Computed values

| formula | symmetry | system | functional | total magnetic moment per atom [μB/atom] | measured |
|---|---|---|---|---|---|
| CrCoSi6P6 | P21 | - | DFT-PBE | 0.21 | - |
| PbMnTiO4 | #107 | - | rev-vdW-DF2 | 0.43 | - |
| RbK5NiBi5 | #59 | - | DFT-PBE | 0.00 | - |
| B2 CoFe | #221 | +3% uniaxial strain along [111], other dimensions held | DFT-r2SCAN | 2.40 | unstrained CoFe (Pm-3m): saturation moment per atom 2.42 μB (ordered alloy) |
| RuCo | #166 | on the lattice of RuIr | DFT-PBEsol | 0.72 | - |
| Zr2VRu3Si3 | #38 | +4.5% uniaxial strain along [001] | DFT-PBEsol | 0.02 | - |
| CsVBr3 | P63/mmc | spins ferromagnetic | PBE0 | 0.60 | - |
| BaMnFeO4 | #36 | - | DFT-r2SCAN | 0.00 | - |